{"formula": "β-Si₃N₄(0001) with surface densities of 6.0 nm⁻² for NH₂ and 6.0 nm⁻² for NH", "case": "band of the Hf-N stretch of N bonded to two C and Hf (one mode per cell) at the reacting site before the step N-Hf(NH2)(NEtMe)2* + NH3 → N-Hf(NH2)2(NEtMe)* + HNEtMe (earlier: Hf(NEtMe)4 binds at N-H and loses NEtMe as HNEtMe, then NH3 replaces the grafted group's NEtMe with NH2, releasing HNEtMe), computational cell 1.5 nm² in area", "xc": "PBEsol", "remark": "not checked against measurements; less sure, as it couples to atoms that were held; rough, from few k-points", "per-cell infrared absorption intensity summed over x and y in the surface plane [km/mol]": 17}
{"formula": "α-cristobalite SiO2(101) with 4.9 single silanols per nm²", "case": "band of the rock of CH3 bonded to Ga (mixed with the motion of the slab's own bonds; 4 modes per cell) at the reacting site after the step O-SiMe3* + GaMe3 → O-GaMe2* + SiMe4 (earlier: SiMe3(NMe2) binds at O-H and loses NMe2 as HNMe2), 1.6 nm² cell", "xc": "PBEsol", "remark": "not checked against measurements; the product may have lower forms; less sure, as it couples to atoms that were held", "IR band intensity per simulation cell (electric field along the surface normal) [km/mol]": 58}
{"formula": "TiN(111) with a full layer of O on the sites of the next N layer and H on one O in three", "case": "band of the antisymmetric Ti-O stretch of O bonded to Mo and three Ti (one mode per cell) at the reacting site after the step O-H* + MoO2Cl2 → O-MoO2Cl* + HCl, computational cell 0.9 nm² in area", "xc": "rev-vdW-DF2", "remark": "not checked against measurements; an idealized termination; the product may have lower forms", "IR band intensity per simulation cell (electric field along the surface normal) [km/mol]": 1.1}
{"formula": "Si(100)-(2×1), with one H on each dimer atom", "case": "band of the rock of CH3 bonded to C (mixed with the C-C stretch of CH3 bonded to C; the 3rd highest in wavenumber of 5 such; 5 modes per cell) at the reacting site after the step Si-H* + Mo(NtBu)2(NMe2)2 → Si-Mo(NtBu)2(NMe2)* + HNMe2, 1.2 nm² cell", "xc": "rev-vdW-DF2", "remark": "not checked against measurements; the product may have lower forms", "IR band intensity per simulation cell (electric field along the surface normal) [km/mol]": 0.1}
{"formula": "Ru(0001) with 0.25 ML of O in hcp hollows, (2×2)", "case": "band of the C-H stretch of CH2 bonded to C and two Ru (the lower in wavenumber of 2 such; one mode per cell) at the reacting site after the step ZnEt2 → ZnEt* + Et*, computational cell 1.0 nm² in area", "xc": "r2SCAN+rVV10", "remark": "not checked against measurements; the product may have lower forms", "IR band intensity per simulation cell (electric field along the surface normal) [km/mol]": 2.5}
{"formula": "hydroxylated monoclinic ZrO2(-111), with 4.5 bridging OH per nm²", "case": "band of the Zr-O stretch of O bonded to Mo and Zr (mixed with the antisymmetric Zr-O stretch of O bonded to Mo and three Zr; Mo-O stretch of O bonded to Mo and three Zr; one mode per cell) at the reacting site after the step O-H* + MoO2Cl2 → O-MoO2Cl* + HCl, 1.3 nm² cell", "xc": "PBEsol", "remark": "not checked against measurements; the product may have lower forms; less sure, as it couples to atoms that were held", "IR band intensity per simulation cell (electric field along the surface normal) [km/mol]": 9.5}
{"formula": "hydroxylated α-Al₂O₃(0001) (15.3 bridging OH/nm²)", "case": "band of the O-H stretch of hydrogen-bonded OH bonded to two Al and Hf (2 modes per cell) at the reacting site before the step O-H* + O-Hf(OH)3* → (O)2Hf(OH)2* + H2O (earlier: HfCl4 binds at O-H and loses Cl as HCl, then H2O replaces the grafted group's Cl with OH, releasing HCl (three times)), computational cell 1.4 nm² in area", "xc": "PBEsol", "remark": "not checked against measurements; rough, from few k-points", "per-cell infrared absorption intensity summed over x and y in the surface plane [km/mol]": 1700}
{"formula": "otherwise Cl-passivated Ge(001)-(2×1) surface", "case": "band of the umbrella of SiH3 bonded to Ge (one mode per cell) at the reacting site after the step SiH4(g) → SiH3* + H* (at the two atoms of one dimer (bare Ge and bare Ge)), computational cell 2.6 nm² in area", "xc": "rev-vdW-DF2", "remark": "not checked against measurements; the product may have lower forms", "IR band intensity per simulation cell (electric field along the surface normal) [km/mol]": 74}
{"formula": "bare Mo(110) surface", "case": "band of the antisymmetric deformation of CH3 bonded to three Mo (the higher in wavenumber of 2 such; one mode per cell) at the reacting site after the step GaMe3 → GaMe2* + Me*, computational cell 1.1 nm² in area", "xc": "rev-vdW-DF2", "remark": "not checked against measurements; the product may have lower forms", "IR band intensity per simulation cell (electric field along the surface normal) [km/mol]": 0.0}
{"formula": "a-HfO₂ surface at a coverage of 6.7 OH/nm²", "case": "band of the O-H stretch of OH bonded to Hf (one mode per cell) at the reacting site before the step O-H* + HfCl4 → O-HfCl3* + HCl, computational cell 1.2 nm² in area", "xc": "PBEsol", "remark": "not checked against measurements; one small patch, and a learned potential made the glass", "IR band intensity per simulation cell (electric field along the surface normal) [km/mol]": 12}
{"formula": "amorphous InGaZnO4 with 6.9 OH per nm²", "case": "band of the antisymmetric Si-O stretch of O bonded to C and Si (mixed with the O-C stretch of CH2 bonded to C and O; skeletal bend at Si bonded to four O; one mode per cell) at the reacting site after the step O-H* + Si(OEt)4 → O-Si(OEt)3* + EtOH, 1.2 nm² cell", "xc": "PBEsol", "remark": "not checked against measurements; one small patch, and a learned potential made the glass; the product may have lower forms; rough, from few k-points", "per-cell infrared absorption intensity summed over x and y in the surface plane [km/mol]": 150}